Computed values

Compound & Space group & Method & Real part of the relative permittivity at 633 nm & ε$_{2}$ at 633 nm \\
\hline
AuInTb & P$\bar{6}$2m & r2SCAN meta-GGA & 2.3 & 22 \\